DFT results

an In dangling bond (backed by two As and one O) with added F near the interface of HfO2 on In-terminated InAs(001), 0.2 Å into the InAs from interface 1, the upper cation-terminated (001) face of InAs against HfO2 / r²SCAN (remark: one site in one model; the site was built around H, so may be tight; a lower structure may be missing; the passivant also bonds to other atoms; not checked against measurements) / binding energy (positive if bound) relative to interstitial F 7.8 Å into the InAs (Fermi level at the VBM of InAs) 1.13 eV / binding energy (positive if bound) relative to interstitial F 7.8 Å into the InAs (Fermi level at mid-gap of InAs) 1.13 eV / binding energy (positive if bound) relative to interstitial F 7.8 Å into the InAs (Fermi level at the CBM of InAs) 1.13 eV